Calculated properties

At the PBEsol on HSE06 geometries level, Ta replacing Hf neighboring Zr replacing Hf in baddeleyite-type HfO2 (charge -1, spin 1, about C1 symmetry, nucleus: O with 1 Zr at 2.15 Å, 2 Hf at 2.15 to 2.23 Å and 1 Ta at 2.20 Å, 2.2 Å from the atom with the most spin) shows a ¹⁷O hyperfine coupling (A_xx + A_yy + A_zz)/3 of 2.37 MHz, an anisotropic ¹⁷O hyperfine coupling constant b (A∥ = a + 2b) of -2.29 MHz, an e²qQ/h for ¹⁷O of -1.06 MHz and a site spin magnetisation (Voronoi-cell integration) of 0.084 electrons.